Compound; System; Functional; Remark; ΔBE(O 1s) relative to the O mean in the defect-free film [eV]
a-InGaZnO4; "O atom (of a hydroxyl; neighbours Zn at 1.98 Å (which has 4 O), In at 2.32 Å (6 O), In at 2.37 Å (7 O); H at 0.990 Å; 0.99 Å from the defect) at interstitial H (charge -1; as a hydroxyl; nearest metals In at 2.6 Å, Zn at 2.6 Å, Ga at 2.7 Å, In at 2.7 Å and In at 2.7 Å)"; r2SCAN ΔSCF; "a learned potential made the glass; metals trap two of the electrons, and in HSE06 such forms are almost never as stable as charge +1; without the cell's charged background, about 0.2 eV higher per unit of positive charge"; 0.00